[r²SCAN+rVV10] GaMoSbSe5 (P-1): density ρ = 5.77 g/cm^3, E_hull (compound itself excluded from the hull) = 45 meV atom⁻¹, cohesive energy = 3.71 eV per atom, N(EF) = 0.04 per eV per atom